Computed values

1. Sr2ZnO2Cl2 (space group C2/m): PBEsol+D3(BJ) (remark: doubtful: it includes the strain energy of another functional's geometry) enthalpy of formation -2.54 eV/atom
2. Fe5Ni3 (space group I4/mmm, tetragonal): r²SCAN enthalpy of formation -0.01 eV/atom
3. Mn7Ga2O6 (space group C2/m, monoclinic): GGA-PBEsol enthalpy of formation -1.07 eV/atom
4. W2NbS2Se2Te2 (space group P3m1, trigonal): DFT-LDA (remark: doubtful: it includes the strain energy of another functional's geometry) enthalpy of formation -0.62 eV/atom
5. cubic yttrium(III) oxide: GGA-PBEsol enthalpy of formation -3.70 eV/atom; vs lab value: formation enthalpy = -1905.3 kJ/mol (298 K)
6. MgHg2Zn2Te5 (space group C222_1, orthorhombic): SOGGA enthalpy of formation -0.32 eV/atom
7. CaAuAs (space group P-62m): r2SCAN+D3(BJ) (remark: doubtful: it includes the strain energy of another functional's geometry) enthalpy of formation -0.95 eV/atom
8. Hf4NiP (space group P4/mcc, tetragonal): BEEF-vdW enthalpy of formation -0.63 eV/atom
9. Sn6SSe3Te2 (space group P3m1, trigonal): PET-OMAD-S (machine-learned potential) enthalpy of formation -0.39 eV/atom
10. Nb2MoReTe8 (space group P3m1, trigonal): MS0 (remark: doubtful: it includes the strain energy of another functional's geometry) enthalpy of formation -0.24 eV/atom
11. AuIn5 (space group Cmmm, orthorhombic): GGA-PBEsol enthalpy of formation -0.01 eV/atom
12. Mg2Zn2S2TeSe (space group Pm, monoclinic): GGA-PBEsol enthalpy of formation -0.89 eV/atom
13. V3IrN (space group Pm-3m, cubic): DFT-LDA enthalpy of formation -0.91 eV/atom
14. Ba2InO3Br (space group P4/nmm, tetragonal): MACE-MPA-0 (machine-learned potential) enthalpy of formation -2.34 eV/atom
15. Nb2PtAg3 (space group Pmm2, orthorhombic): SCAN (remark: doubtful: it includes the strain energy of another functional's geometry) enthalpy of formation -0.03 eV/atom
16. YCuHf2N4 (space group Cmcm): PET-OMat-S (machine-learned potential) enthalpy of formation -1.40 eV/atom
17. zirconium disilicide (ZrSi2) (space group P6_222, hexagonal): MS-B86bl enthalpy of formation -0.49 eV/atom; vs lab value: ZrSi2 (C49, Cmcm): formation enthalpy = -159 kJ/mol (298 K)
18. Li5BiO5 (space group C2/m): HSE enthalpy of formation -1.69 eV/atom
19. ordered Sc4.5Al1.5N (space group P-3m1, trigonal): GGA-PBEsol enthalpy of formation -0.89 eV/atom
20. Co4RuSi5 (space group P4/m, tetragonal): SOGGA (remark: doubtful: it includes the strain energy of another functional's geometry) enthalpy of formation -0.64 eV/atom
21. Ba2AuAg3Sn4 (space group P-4m2): BEEF-vdW enthalpy of formation -0.41 eV/atom
22. Hf2S2TeSe (space group Imm2, orthorhombic): HSE (remark: doubtful: it includes the strain energy of another functional's geometry) enthalpy of formation -1.47 eV/atom
23. YAg2Zn (space group C2/c): AM05 (remark: doubtful: it includes the strain energy of another functional's geometry) enthalpy of formation -0.27 eV/atom
24. MgZn3SeSTe2 (space group Cm, monoclinic): MACE-MPA-0 (machine-learned potential) enthalpy of formation -0.74 eV/atom